Simulation summary

According to GGA-PBEsol, ordered Ba0.5Sr0.5Cd2Si2 (Cm, No. 8) (+1% (001) biaxial strain) has an a-axis lattice constant of 12.30 Å, a cell parameter along the b axis of 4.582 Å, a c-axis lattice parameter of 8.884 Å, a crystal density of 5.691 g/cm³, a mean distance to the closest neighbouring atom of 2.746 Å and a shortest bond length from Si to its first coordination sphere of 2.465 Å.